{"compound": "BaCaFeNbO6", "space_group": "F-43m, cubic", "system": "in the SrCaFeNbO6 lattice", "method": "DFT (PBE)", "remark": "doubtful", "D(E) averaged from about 0.2 eV below to about 0.2 eV above EF [states/eV per atom]": 0.491, "spin polarization near the Fermi level [%]": -31.06}
{"compound": "NbVGa6", "space_group": "C2/m, monoclinic", "system": "under +6.75% shear between [100] and [010]", "method": "revPBE", "D(E) averaged from about 0.2 eV below to about 0.2 eV above EF [states/eV per atom]": 0.202}
{"compound": "Nb2TaRe", "space_group": "P2/m", "system": "on the lattice of Nb2VRe", "method": "DFT (PBEsol)", "D(E) averaged from about 0.2 eV below to about 0.2 eV above EF [states/eV per atom]": 0.590, "mean Fermi velocity ⟨vF⟩ [10⁵ m/s]": 6.485}
{"compound": "gold", "space_group": "Fm-3m, cubic", "method": "revPBE", "D(E) averaged from about 0.2 eV below to about 0.2 eV above EF [states/eV per atom]": 0.295, "mean Fermi velocity ⟨vF⟩ [10⁵ m/s]": 13.26}
{"compound": "AlBAs2", "space_group": "P-6m2, hexagonal", "method": "PBE+D3(BJ)", "remark": "doubtful", "D(E) averaged from about 0.2 eV below to about 0.2 eV above EF [states/eV per atom]": 0.058}
{"compound": "IrIn", "space_group": "Pm-3m, cubic", "system": "under biaxial strain of +1% in the (001) plane", "method": "r2SCAN meta-GGA", "D(E) averaged from about 0.2 eV below to about 0.2 eV above EF [states/eV per atom]": 0.532, "mean Fermi velocity ⟨vF⟩ [10⁵ m/s]": 3.517}
{"compound": "AlNbC2", "space_group": "P3m1, trigonal", "method": "rSCAN", "D(E) averaged from about 0.2 eV below to about 0.2 eV above EF [states/eV per atom]": 0.133}
{"compound": "YScCoNi", "space_group": "Pmc2_1, orthorhombic", "method": "TPSS", "D(E) averaged from about 0.2 eV below to about 0.2 eV above EF [states/eV per atom]": 0.840}